Calculated properties

When the (100) intermetallic Au4Cu surface [I4/m] (6.4 Å thick film) is calculated with DFT-PBEsol (remark: doubtful), the D(E) averaged from about 0.2 eV below to about 0.2 eV above EF is 0.349 states/eV per atom.
We ran DFT (LDA) on intermetallic PtNi2Ga [I-4m2] and found that its D(E) averaged from about 0.2 eV below to about 0.2 eV above EF is 1.250 states/eV per atom and its mean Fermi velocity ⟨vF⟩ is 2.156 10⁵ m/s.
We ran PET-OMat-S (machine-learned potential) on Sc4GaC2Bi [P-6m2] and found that its volume per atom is 18.3 Å3/atom.
We ran MACE-MPA-0 (machine-learned potential) on neutral interstitial Cu (Cu_i) in intermetallic CoCu3In6 [P3m1] (supercell size: 30 atoms, reference: pure elements) and found that its ΔEf is 0.62 eV.
We ran DFT-r2SCAN on the (11-20) KInSbH surface [R3m] (9.1 Å thick film) and found that its conduction band minimum below the vacuum level is 2.73 eV.
When the (100) surface of Ir3RhAl4 [I4/mmm] (10.6 Å film) is calculated with DFT-PBEsol (remark: doubtful), the D(E) averaged from about 0.2 eV below to about 0.2 eV above EF is 0.328 states/eV per atom.
When intermetallic BaIrGa2 [R-3m] is calculated with PET-MAD-S 1.6 (machine-learned potential), the volume per atom is 23.7 Å3/atom.
When Mg2PdAu6 [C2/m] is calculated with PET-OMat-S (machine-learned potential) (remark: without LO-TO splitting), the highest-frequency Γ mode without LO–TO splitting is 252 cm^-1.
When lanthanum platinum aluminum silicide (La2PtAl6Si4) [R-3m] is calculated with PET-OMat-S (machine-learned potential) (remark: without LO-TO splitting), the highest-frequency Γ mode without LO–TO splitting is 365 cm^-1.
When niobium tungsten aluminum carbide (Nb2WAlC2) [P3m1] is calculated with DFT-r2SCAN, the a-axis length is 3.081 Å and the length of lattice vector c is 19.09 Å.
We ran DFT-r2SCAN on a neutral In vacancy (12-fold site) in BaPt4In6 [P-6m2] (33-atom cell) and found that its D(E) averaged from about 0.4 eV below to about 0.4 eV above EF is 0.380 states/eV per atom.
We ran MVS on Hf on the Ti site (Hf_Ti) in intermetallic Ti2Co3Ni [R-3m] (1-in-8 replacement) (remark: doubtful: the cells may be in different spin or electronic states, so their differences needn't come from the stated change) and found that its D(E) averaged from about 0.4 eV below to about 0.4 eV above EF is 1.107 states/eV per atom.
When a sheet of Cu2SnCl6 is calculated with DFT (LDA), the ionization potential is 6.41 eV.
We ran DFT-HSE06 on the (10-10) intermetallic Au7Cu2 surface [P-62m] (6.7 Å thick film) (remark: doubtful) and found that its workfunction is 5.10 eV.
When a neutral Rh-site vacancy (V_Rh) in intermetallic Ti2Ir3Rh3 [P-6m2] (supercell size: 24 atoms, reference: pure elements) is calculated with DFT-r2SCAN, the ΔEf is 2.38 eV.
When a sheet of NbWSSe3 [Pmn21] (1 layer) is calculated with HSE06+D3(BJ), the D(E) averaged from about 0.2 eV below to about 0.2 eV above EF is 0.324 states/eV per atom.
When a (100) slab of calcium titanium fluoride (CaTiF6) [C2/m] (8.2 Å thick film) is calculated with DFT-PBEsol, the conduction band minimum below the vacuum level is 4.67 eV.
We ran DFT-HSE06 on Ca on the Sr site (Ca_Sr) (3-fold site) in intermetallic Sr5Pt2Sn [I4/mcm] (10% Ca doping) and found that its D(E) averaged from about 0.4 eV below to about 0.4 eV above EF is 0.459 states/eV per atom.
When intermetallic IrCuZn6 [Pmm2] is calculated with vdW-DF-cx, the D(E) averaged from about 0.4 eV below to about 0.4 eV above EF is 0.291 states/eV per atom.
We ran DFT-r2SCAN on the (100) surface of Zr2InAl [I-4m2] (6.2 Å film) and found that its workfunction is 3.78 eV.
When a neutral Ga-on-N antisite defect (Ga_N) in Zr4GaPN2 [P-6m2] (supercell size: 32 atoms, reference: pure elements) is calculated with DFT-r2SCAN, the ΔEf is 5.17 eV.
When the (110) surface of YScRuAg [P4mm] (4.7 Å film) is calculated with DFT-PBEsol, the γ_surf is 1.30 J/m^2.
We ran DFT-r2SCAN on a (001) slab of calcium indium fluoride (CaInF6) [Fm-3m] (8.6 Å thick film) and found that its γ_surf is 0.29 J/m^2.
We ran DFT-r2SCAN on chromium palladium arsenide (CrPdAs) [Pnma] (remark: doubtful: it includes the strain energy of another functional's geometry) and found that its formation energy from the elements is -0.34 eV/atom.
When cesium sodium vanadium oxide (Cs2NaVO4) [P21/m] is calculated with DFT-PBEsol, the formation energy from the elements is -2.23 eV/atom.
When a (11-20) slab of hafnium zirconium bismuth antimonide (HfZrBiSb) [P-3m1] (10.3 Å thick film) is calculated with DFT-r2SCAN, the D(E) averaged from about 0.2 eV below to about 0.2 eV above EF is 0.614 states/eV per atom.
We ran DFT-PBEsol on the (001) intermetallic TiNb10 surface [C2/m] (12.3 Å thick film) and found that its γ_surf is 2.64 J/m^2.
When a neutral Se-on-Pd antisite defect (Se_Pd) (next to 4 Se and 2 Te) in ordered PdTe0.5Se1.5 [Pc] (calculated in a cell of 24 atoms) is calculated with OFR2, the D(E) averaged from about 0.4 eV below to about 0.4 eV above EF is 0.550 states/eV per atom.
When Se on the S site (Se_S) in 1T-NbS2 [P-3m1] (2.78% Se doping) is calculated with r2SCAN+D3(BJ)-ATM, the D(E) averaged from about 0.4 eV below to about 0.4 eV above EF is 0.491 states/eV per atom.
When the (11-20) VTi3C3N surface [R3m] (4.5 Å thick film) is calculated with DFT (LDA), the workfunction is 4.27 eV.
When a neutral In-site vacancy (V_In) (site 1 of 2) in indium aluminum antimonide (In4Al3Sb7) [Imm2] (supercell size: 28 atoms, reference: pure elements) is calculated with DFT-r2SCAN (remark: doubtful), the ΔEf is 3.00 eV.
When the (010) Ag2SnSSe2 surface [Cmc21] (3.6 Å thick film) is calculated with DFT-HSE06, the ionization potential is 5.83 eV.